## polar Pca2₁ HfO₂ with cation-site fractions of 6.25% Al and 6.25% Ta, on a (001) polar-phase template at -2% epitaxial strain, in its own energetically favored orientation, one Hf₂₈Al₂Ta₂O₆₄ quasirandom configuration
LDA results
remark: not checked against measurements
energy relative to the polar Pca21 film: -17.5 meV per formula unit

## unsupported 12-cation-layer (011) slab cleaved from ferroelectric o-Hf₀.₅Zr₀.₅O₂ (Pca21), c-axis polarization, alternating hafnium and zirconium planes, uncovered surfaces
r²SCAN+rVV10 results
remark: not checked against measurements; it may have no barrier to the lower form; only metastable
mean bond length in cation layer 7 (counted from the polarization's positive face): 2.128 Å
mean bond length in cation layer 8 (counted from the polarization's positive face): 2.125 Å
mean bond length in cation layer 9 (counted from the polarization's positive face): 2.125 Å
mean bond length in cation layer 10 (counted from the polarization's positive face): 2.126 Å
mean bond length in cation layer 11 (counted from the polarization's positive face): 2.132 Å
mean bond length in cation layer 12 (counted from the polarization's positive face): 2.082 Å

## B-Nb₂O₅, Ir_{Nb} defect, atoms exchanged with reservoirs of the pure elements
HSE results
remark: a hybrid suits this metal reservoir poorly; not checked against measurements
formation energy with Fermi level in mid gap: 8.23 eV
most stable charge with Fermi level in mid gap: 0.00 e
formation energy with Fermi level at valence band top (charge +4): 4.45 eV
formation energy with Fermi level at valence band top (charge +3): 4.89 eV
formation energy with Fermi level at valence band top (charge +2): 5.70 eV
formation energy with Fermi level at valence band top (charge +1): 6.58 eV

## Ir(111) surface with a 1/4 ML (2×2) oxygen overlayer in fcc hollow sites, C atom (bonded to 2 H and O, and to Ir of the surface) of intact adsorbed HCHO, areal coverage of 0.98 per square nanometer
r²SCAN ΔSCF on r²SCAN+rVV10 geometries results
remark: at best metastable, as a reacted form is lower
core-level C 1s binding energy (from the Fermi level, calibrated to one measured line): 284.25 eV

## Ge(111), with one H on each top Ge atom, etch step (*Ge)3Ge• + BCl3(g) → (*Ge)3GeCl + BCl2(g) (the dangling bond taking Cl from BCl3), 1.25 nm² cell
r²SCAN+rVV10 results
remark: its k-points omit Γ, so the gap may be too wide
highest occupied level of the slab (before the step, relative to vacuum): -4.71 eV
lowest unoccupied level of the slab (before the step, relative to vacuum): -4.17 eV
highest occupied level of the slab (after the step, with any gaseous product gone, relative to vacuum): -4.99 eV
lowest unoccupied level of the slab (after the step, with any gaseous product gone, relative to vacuum): -3.50 eV

## uncovered (111) face of aluminum, C atom (in C8H13Pt; bonded to 3 H and C) of the adsorbed product of the step Pt(MeCp)Me3 → Pt(MeCp)Me2* + Me*, areal coverage of 0.91 per square nanometer
RPBE ΔSCF on r²SCAN+rVV10 geometries results
remark: not checked against measurements; the product may have lower forms; the hole is probably overscreened in this small cell; a charge-transfer final state, so the main line may lie higher
core-level C 1s binding-energy shift (relative to C bonded to 3 H and C in gaseous Pt(MeCp)Me3, after adding the adsorbate-free surface's work function): -1.13 eV

## 4H-SiC, (Mg_{Si}–Ge_{Si}) defect complex, first defect on the hexagonal (h) and second on the cubic (k) Si site, net magnetic moment 2 μB when the charge is 0 and 1 μB when it is -1
r²SCAN results
remark: the pair isn't bound at some charges; such barriers missed their lab check, and real ones can be far lower
classical capture barrier from the configuration-coordinate curves (hole capture at charge -1): 0.12 eV
Marcus capture barrier (hole capture at charge -1): 0.07 eV

## amorphous GaZnO_x (Ga/Zn = 1/5), Zn atom (bonded to 4 O; 3.23 Å from the defect) at an O vacancy holding one H (charge -1; as H on metal; the missing O was bonded to 1 Ga and 2 Zn; nearest metals Ga at 1.5 Å, Zn at 1.5 Å, Zn at 1.9 Å, Zn at 3.1 Å and Zn at 3.2 Å)
LAK on r²SCAN geometries results
remark: such values missed their lab check; a learned potential made the glass; it may ionize in a larger cell; metals trap two of the electrons, and in HSE06 such forms are almost never as stable as charge +1; the sign means little, as η is near 1
quadrupole coupling C_Q of ⁶⁷Zn: -23.8 MHz

## the transition state in the aqueous cleavage of the Si-H bond of SiH2(CH3)-H (a cluster model of hydrogen-rich SiC or SiCO) by HF, 3 further explicit waters, etchant at 1 mol/L, direct path with no adduct; at this point: Si-F forms, Si-H breaks and 4 H transfers
B3LYP-D4/C-PCM results
Si-H distance (bond to the leaving group): 1.622 Å
magnitude of the imaginary frequency: 244 cm-1
Si-F distance (forming bond): 1.855 Å
angle between the forming bond and the bond to the leaving group: 172 degrees

## substrate-free HfO₂ film 8 cation layers thick, cut parallel to the (210) plane of the antipolar Pbca crystal, H₂O adsorbed on both surfaces at 6 per 73 Å² each, indexed to lattice parameters 10.0, 5.2 and 5.0 Å
one-shot HSE06 on r²SCAN+rVV10 orbitals and geometries results
remark: not checked against measurements
energy relative to the bulk monoclinic (P21/c) phase and free H2O at 0 K: -8.1 meV per cation
energy of the crystal that it was cut from relative to the bulk monoclinic (P21/c) phase: 56.9 meV per cation

## unsupported 6-cation-layer (010) slab cleaved from ferroelectric o-ZrO₂ (Pca21), c as the polar axis, adsorbate-free 2×1 supercell of area 54 Å² containing 1 Sr_Zr and 1 V_O, dopants in the second cation layer from the surface
LDA on r²SCAN+rVV10 geometries results
remark: not checked against measurements
solution energy (taking up rock-salt SrO and giving off monoclinic ZrO2): 0.049 eV per Sr
change on doping in the vacuum-level step (face near the dopants minus far face): -0.74 eV

## zinc-blende GaAs in F-43m, Be on Ga's site next to O on As's site, charge 0
r²SCAN results
remark: such values missed their lab check, which had only other elements; one k-point can split like atoms by about 0.3 eV
initial-state Ga 2p binding-energy shift from the perfect crystal (mean over 3 atoms 2.9 Å from the defect's centre): 0.58 eV
initial-state Ga 2p binding-energy shift from the perfect crystal (mean over 2 atoms 5.0 Å from the defect's centre): -0.08 eV
initial-state Ga 2p binding-energy shift from the perfect crystal (mean over 3 atoms 5.1 Å from the defect's centre): -0.06 eV

## gas-phase dissociation MnCp(CO)(CNMe)⁻ → MnCp(CNMe)⁻ + CO, CNMe: methyl isocyanide
ωB97M-V//ωB97X-D3(BJ) results
remark: not checked against measurements; far from the other functionals; spin-contaminated
dissociation energy at 0 K: 1.18 eV

## the aqueous cleavage of the Si-C bond of Si(OH)3-CH2F (a cluster model of a low-k film, as made or after a plasma) by OH⁻, 3 further explicit waters, etchant at 1 mol/L, associative path
DLPNO-CCSD(T)/CBS//B3LYP-D4 plus ωB97M-V/SMD solvation results
remark: this method missed its lab check
Gibbs energy of the reactant complex relative to the separated reactants (25 °C): -14.2 kJ/mol
Gibbs energy of the first transition state relative to the separated reactants (Si-O forms, 25 °C): 34.4 kJ/mol
Gibbs energy of the intermediate relative to the separated reactants (adduct, 25 °C): 2.2 kJ/mol
Gibbs energy of the second transition state relative to the separated reactants (Si-C breaks and H transfer, 25 °C): 89.5 kJ/mol
Gibbs energy of the product complex relative to the separated reactants (25 °C): -121.6 kJ/mol

## O vacancy plus added NH near the interface between amorphous SiO₂ and the amorphous InGaZnO₄ beneath it, in the amorphous InGaZnO₄, 1.3 Å away from interface 1
HISS results
remark: one site in one model; the passivant doesn't stay bonded at the defect; the defect moves or rebonds away from this site; an unsure charge correction; the same calculation in HSE06 missed its lab check
transition level above valence band of amorphous InGaZnO4 (+6/0): 1.86 eV

## m-ZrO₂, Y_{Zr} defect, M_tot = 2 μ_B at q = +1, M_tot = 1 μ_B at q = 0, metastable state at q = +1
HISS results
remark: the same atoms are lower as another defect; the host also self-traps holes; from an extrapolated curve; such barriers missed their lab check, and real ones can be far lower
classical capture barrier from the configuration-coordinate curves (hole capture at charge 0): 0.06 eV
Marcus capture barrier (hole capture at charge 0): 0.07 eV